DFT results

RaAl4S7 in #31 by r²SCAN => averaged Ra self-IFC 30 N/m, averaged Al self-IFC 215 N/m, averaged S self-IFC 152 N/m
SnSe2 in R-3m by r2SCAN+rVV10 => averaged Sn self-IFC 147 N/m, averaged Se self-IFC 104 N/m
ordered BaHf0.5Ti0.5N2 in #99 by r²SCAN => averaged Ba self-IFC 84 N/m, averaged Hf self-IFC 416 N/m, averaged Ti self-IFC 361 N/m, averaged N self-IFC 187 N/m
eta-carbide-type Ti3Zn3O by r²SCAN => averaged Ti self-IFC 157 N/m, averaged Zn self-IFC 130 N/m, averaged O self-IFC 182 N/m
TlAuH2Cl8 in #2 by r2SCAN+rVV10 => averaged Tl self-IFC 168 N/m, averaged Au self-IFC 302 N/m, averaged H self-IFC 106 N/m, averaged Cl self-IFC 103 N/m
silicon monotelluride (SiTe) in #36 by r2SCAN+rVV10 => averaged Si self-IFC 195 N/m, averaged Te self-IFC 112 N/m
KFeSe2 in C2/c by r2SCAN+rVV10 => averaged K self-IFC 23 N/m, averaged Fe self-IFC 176 N/m, averaged Se self-IFC 107 N/m
zero-dimensional perovskite Cs4PbBr6 in R-3c by r2SCAN+rVV10 => averaged Cs self-IFC 27 N/m, averaged Pb self-IFC 68 N/m, averaged Br self-IFC 31 N/m
cupric sulfate (CuSO4) in #11 by r2SCAN+rVV10 => averaged Cu self-IFC 198 N/m, averaged S self-IFC 1145 N/m, averaged O self-IFC 349 N/m
CdSO4·H2O in #14 by r²SCAN => averaged Cd self-IFC 138 N/m, averaged H self-IFC 245 N/m, averaged S self-IFC 1211 N/m, averaged O self-IFC 393 N/m
nickel(II) metaphosphate (NiP2O6) in #15 by r2SCAN+U => averaged Ni self-IFC 196 N/m, averaged P self-IFC 1039 N/m, averaged O self-IFC 403 N/m
Na2Te in Fm-3m by r2SCAN+rVV10 => averaged Na self-IFC 31 N/m, averaged Te self-IFC 57 N/m